According to B2GP-PLYP-D3(BJ)//ωB97X-D3(BJ), gaseous CHF2CF2CHF2 (name: 1,1,2,2,3,3-hexafluoropropane) (remark: not checked against measurements; an electronic state is unsure; the ion is at best metastable) has a VDE of the anionic complex of weakly interacting fragments of 5.36 eV. At the DFT-HSE06 level, yttrium at an interstitial site in Si (charge +1, spin 1, about C3v symmetry, nucleus: Si with 4 Si at 2.34 to 2.54 Å and 1 Y at 2.82 Å, 2.82 Å from the atom with the most spin, mean of 3 alike) (remark: the ground state is unsure; the isotropic part lacks core polarization) shows a ²⁹Si isotropic hyperfine coupling constant of 2.07 MHz and an anisotropic part b of the silicon-29 hyperfine interaction (where A∥ = a + 2b) of -1.97 MHz.